According to DFT-r2SCAN, NbReSi in P-62m has an interband ε2 (3 eV) of 22 and an interband ε2 (5 eV) of 12. According to DFT-HSE06, Ba₂MnTaO₆ in Pnma, #62 has a theoretical least direct gap of 3.01 eV and a theoretical band gap with spin-orbit coupling of 2.75 eV. According to DFT-r2SCAN, MnPt₅ in Cmmm, #65 has a resistivity times mean free path along worst axis of 12.7 ×10⁻¹⁶ Ω m² and a spin polarisation of current of 21 %. At the r2SCAN+rVV10 level, RbTl2BrF2 in P21/m shows a formation energy of -1.90 eV per atom.